We ran HSE06 ΔSCF on r2SCAN+rVV10 geometries on a Ti atom (in C6H18N3Ti; bonded to 3 N, and to 2 O of the surface) of the adsorbed product of the step O-H* + Ti(NMe2)4 → O-Ti(NMe2)3* + HNMe2 on hydroxylated monoclinic ZrO2(-111), with 4.5 bridging OH per nm² (coverage 0.75 per nm²) (remark: its lab check passed, but had no case like this; its calibration, in a metal, may not carry over; the product may have lower forms; less sure for a transition metal in a compound) and found that its E_B(Ti 2p3/2) (adsorbate-free surface E_vac = 0, calibrated to one experimental line) is 460.80 eV.